DFT results

compound; symmetry; case; functional; remark; result
gallium arsenide; F-43m; in shear on (111) along [-1-12], other stresses relaxed; r²SCAN; not checked against measurements; engineering shear strain γ at the ideal shear strength 28 %
cyclo[CCCH2CHCHCHCH2CH](ads) + O(ads) → cyclo[CCCH2CHCHCCH2CH](ads) + OH(ads) on Rh(111); -; -; rev-vdW-DF2; this method missed its lab check; ETS − EIS, with the reactants adsorbed separately as the initial state 1.46 eV
bare Ir(111) slab; -; Zr atom (bonded to 3 N and 5 C) of intact adsorbed ZrCp(NMe2)3, coverage 0.98 per nm²; RPBE ΔSCF on r2SCAN+rVV10 geometries; "not checked against measurements; at best metastable, as a reacted form is lower; less sure for a transition metal in a compound"; core-level Zr 3d5/2 binding-energy shift (relative to Zr bonded to 3 N and 5 C in gaseous ZrCp(NMe2)3, after adding the adsorbate-free surface's work function) 0.61 eV
CH2C(O)CHC(C)O* dissociation into CH2C(O)CHCO* and C* on Ru(0001); -; -; rev-vdW-DF2; not checked against measurements; ΔEr (each adsorbed species calculated separately) -0.44 eV